{"formula": "perovskite SrTiO3 supercell of 8 formula units with 1 O replaced by N and another 1 by F", "case": "lowest-energy configuration found, zero stress, space group P1", "xc": "r²SCAN+rVV10", "remark": "not checked against measurements; its symmetry isn't settled", "calculated band gap [eV]": 2.20}
{"formula": "rutile-phase TiO2 with 1 substitutional Sn on the Ti sublattice per 8-formula-unit supercell", "case": "film orientation: (001), biaxial strain: +2%, SG: P1", "xc": "r²SCAN+rVV10", "remark": "not checked against measurements", "calculated band gap [eV]": 2.36}
{"formula": "wurtzite-type AlN with magnesium substituted on 12.5% and tin on 12.5% of the cation sites", "case": "σ = 0, single SQS configuration, Al36Mg6Sn6N48", "xc": "HSE06 on r²SCAN+rVV10 geometries", "remark": "this method missed its lab check", "calculated band gap (counting any defect levels) [eV]": 2.85}
{"formula": "4H phase of CdZrO3", "case": "P1 symmetry, relaxed to zero stress", "xc": "HSE06 on r²SCAN+rVV10 geometries", "remark": "not checked against measurements; the 4H hexagonal cell's phonons weren't tested", "calculated band gap [eV]": 3.90}
{"formula": "wurtzite Al0.67Sc0.33N with substitutional Mg (8.33% of cations) and substitutional O (8.33% of anions)", "case": "stress-free, single Al28Sc16Mg4N44O4 special quasirandom structure, collective polarization reversal through the hexagonal-BN-like intermediate", "xc": "HSE06 on r²SCAN+rVV10 geometries", "calculated band gap (at the transition state) [eV]": 3.13}
{"formula": "Hf0.5Zr0.5O2 in the monoclinic P21/c phase", "case": "σ = 0, single SQS configuration, Hf16Zr16O64", "xc": "HSE06 on r²SCAN+rVV10 geometries", "calculated band gap [eV]": 5.39}
{"formula": "antipolar orthorhombic (Pbca) ZrO2 doped with 6.25 cat.% Si", "case": "σ = 0, single SQS configuration, Zr30Si2O64", "xc": "LDA", "remark": "not checked against measurements", "calculated band gap (counting any defect levels) [eV]": 3.46}
{"formula": "zincblende AlN with 6.25% Si and 2.08% charge-compensating vacancies on the cation sublattice", "case": "σ = 0, single SQS configuration, Al44Si3N48", "xc": "LDA", "remark": "the same calculation in HSE06 missed its lab check", "calculated band gap (counting any defect levels) [eV]": 1.65}
{"formula": "rutile TiO2 with 1 Si for Ti in 8 formula units", "case": "(110) film clamped to the lattice of MoO2, space group Cm", "xc": "DD-PBE0 on r²SCAN+rVV10 geometries", "remark": "not checked against measurements; for one orientation of the dopants", "calculated band gap [eV]": 3.60}
{"formula": "ZrO2:La,Nb (6.25 and 6.25 cat%, respectively) in the monoclinic P21/c phase", "case": "σ = 0, single SQS configuration, Zr28La2Nb2O64", "xc": "HSE06", "remark": "not checked against measurements", "calculated band gap (counting any defect levels) [eV]": 4.67}
{"formula": "Sb-doped antipolar orthorhombic Pbca Hf0.5Zr0.5O2 with 18.8% Sb on the cation sites and 4.69% charge-compensating O vacancies on the O sites", "case": "σ = 0, single SQS configuration, Hf13Zr13Sb6O61", "xc": "HSE06 on r²SCAN+rVV10 geometries", "remark": "not checked against measurements; the antipolar phase is strongly distorted", "calculated band gap (counting any defect levels) [eV]": 2.95}
{"formula": "perovskite SrHfO3 with 1 Sr replaced by Mg in a supercell of 8 formula units", "case": "stress-free, space group Pm", "xc": "HSE06 on r²SCAN+rVV10 geometries", "remark": "not checked against measurements", "calculated band gap [eV]": 5.83}
{"formula": "polar o-Hf0.5Zr0.5O2 with 6.25% of the cations replaced by Ce", "case": "(001) film, equibiaxial strain -3%, one SQS realization, cell contents Hf15Zr15Ce2O64", "xc": "HSE06 on r²SCAN+rVV10 geometries", "remark": "not checked against measurements", "calculated band gap (counting any defect levels) [eV]": 4.18}
{"formula": "α-PbO2-like TiO2 with Ge occupying 5 of the Ti sites in 8 formula units", "case": "single SQS, zero stress, space group P1", "xc": "HSE06 on r²SCAN+rVV10 geometries", "remark": "not checked against measurements; the α-PbO2-type cell's phonons weren't tested", "calculated band gap [eV]": 4.21}
{"formula": "polar Pca2₁ orthorhombic HfO2", "case": "(001) film at -2% in-plane biaxial strain, single-domain switching, polar and nonpolar (spacer) layers trading places", "xc": "HSE06 on r²SCAN+rVV10 geometries", "calculated band gap (at the transition state) [eV]": 6.35}
{"formula": "polar orthorhombic (Pca21) Hf0.5Zr0.5O2 with Ga on 6.25% of the cation sites and compensating vacancies on 1.56% of the O sites", "case": "(001)-oriented film at -2% biaxial strain, single Hf15Zr15Ga2O63 special quasirandom structure, lowest unconstrained polarization-switching path found for 32 formula units", "xc": "HSE06 on r²SCAN+rVV10 geometries", "calculated band gap (at the transition state) [eV]": 5.17}
{"formula": "Hf0.5Zr0.5O2:Mg,W (3.12 and 3.12 cat%, respectively) in the monoclinic P21/c phase", "case": "σ = 0, single SQS configuration, Hf15Zr15MgWO64", "xc": "r²SCAN+rVV10", "remark": "not checked against measurements", "calculated band gap (counting any defect levels) [eV]": 2.71}
{"formula": "tetragonal (P42/nmc) phase of HfO2 doped with Sr on 6.25% of cation sites, with 3.12% of the O sites vacant for charge compensation", "case": "in-plane lattice fixed to the polar phase's (111) plane at -2% biaxial strain, most stable orientation of this phase, one Hf30Sr2O62 special quasirandom structure", "xc": "r²SCAN+rVV10", "remark": "not checked against measurements; the tetragonal cell is distorted, and is tetragonal only on average", "calculated band gap (counting any defect levels) [eV]": 4.64}
{"formula": "rutile-phase TiO2 with 7 substitutional Sn on the Ti sublattice per 8-formula-unit supercell", "case": "one quasi-random cell, stress-free, space group Immm", "xc": "DD-PBE0 on r²SCAN+rVV10 geometries", "remark": "not checked against measurements", "calculated band gap [eV]": 3.74}
{"formula": "B1-phase Al0.67Sc0.33N with B occupying 4.17% of cation sites", "case": "σ = 0, single SQS configuration, Al30Sc16B2N48", "xc": "HSE06 on r²SCAN+rVV10 geometries", "remark": "this method missed its lab check", "calculated band gap (counting any defect levels) [eV]": 2.71}
{"formula": "layered hexagonal (held flat) GaN with Nd on 16.7% of the cation sites", "case": "stress-free, one quasi-random Ga40Nd8N48 cell", "xc": "LDA", "remark": "the same calculation in HSE06 missed its lab check; 4f levels left out", "calculated band gap (counting any defect levels) [eV]": 1.26}
{"formula": "rock salt Al0.83Sc0.17N with compensating vacancies on 2.08% of the cation sites and compensating vacancies on 2.08% of the N sites", "case": "stress-free, one quasi-random Al39Sc8N47 cell", "xc": "PBEsol", "remark": "the same calculation in HSE06 missed its lab check", "calculated band gap (counting any defect levels) [eV]": 1.41}
{"formula": "HfO2:La,Nb (6.25 and 6.25 cat%, respectively) in the monoclinic P21/c phase", "case": "σ = 0, single SQS configuration, Hf28La2Nb2O64", "xc": "r²SCAN+rVV10", "remark": "not checked against measurements", "calculated band gap (counting any defect levels) [eV]": 3.43}
{"formula": "Si-substituted ZrO2 with the tetragonal P42/nmc structure and an Si cation fraction of 6.25%", "case": "in-plane lattice fixed to the polar phase's (001) plane at 0% biaxial strain, most stable orientation of this phase, one Zr30Si2O64 special quasirandom structure", "xc": "LDA", "remark": "not checked against measurements; the tetragonal cell is distorted, and is tetragonal only on average", "calculated band gap (counting any defect levels) [eV]": 4.13}
{"formula": "polar orthorhombic (Pca21) ZrO2 with Al on 6.25% of the cation sites, compensating vacancies on 1.56% of the O sites and uncompensated vacancies on 1.56% of the O sites", "case": "stress-free, one quasi-random Zr30Al2O62 cell, uniform polarization reversal with oxygen crossing the cation planes, through Pbcm", "xc": "HSE06 on r²SCAN+rVV10 geometries", "calculated band gap (at the transition state) [eV]": 1.92}
{"formula": "tetragonal (P42/nmc) Hf0.5Zr0.5O2 with Te on 12.5% of the cation sites", "case": "stress-free, one quasi-random Hf14Zr14Te4O64 cell", "xc": "HSE06", "remark": "not checked against measurements; the tetragonal cell is distorted, and is tetragonal only on average", "calculated band gap (counting any defect levels) [eV]": 4.60}
{"formula": "polar orthorhombic (Pca21) ZrO2 with Gd on 3.12% of the cation sites and Ta on 3.12% of the cation sites", "case": "stress-free, one quasi-random Zr30GdTaO64 cell, lowest unconstrained path found for polarization reversal in 32 formula units", "xc": "HSE06 on r²SCAN+rVV10 geometries", "remark": "4f levels left out", "calculated band gap (at the transition state) [eV]": 5.53}
{"formula": "wurtzite AlN", "case": "(0001) film at +2% biaxial strain, uniform polarization reversal through the layered hexagonal structure", "xc": "HSE06 on r²SCAN+rVV10 geometries", "calculated band gap (at the transition state) [eV]": 4.93}
{"formula": "O-deficient, Sb-doped monoclinic Hf0.5Zr0.5O2 (P21/c), 12.5% of cation sites holding Sb and 3.12% of O sites empty for charge neutrality", "case": "σ = 0, single SQS configuration, Hf14Zr14Sb4O62", "xc": "r²SCAN+rVV10", "remark": "not checked against measurements", "calculated band gap (counting any defect levels) [eV]": 2.38}
{"formula": "non-polar Pbcn phase of HfO2 with 18.8% of the cations replaced by Sn", "case": "σ = 0, single SQS configuration, Hf26Sn6O64", "xc": "HSE06 on r²SCAN+rVV10 geometries", "remark": "not checked against measurements", "calculated band gap (counting any defect levels) [eV]": 5.72}
{"formula": "wurtzite-type AlN with magnesium substituted on 6.25% and tungsten on 2.08% of the cation sites", "case": "σ = 0, single SQS configuration, Al44Mg3WN48", "xc": "LDA", "remark": "the same calculation in HSE06 missed its lab check", "calculated band gap (counting any defect levels) [eV]": 1.76}
{"formula": "wurtzite Al0.67Sc0.33N with Ga on 16.7% of the cation sites", "case": "stress-free, one quasi-random Al24Sc16Ga8N48 cell", "xc": "HSE06", "remark": "this method missed its lab check", "calculated band gap (counting any defect levels) [eV]": 4.60}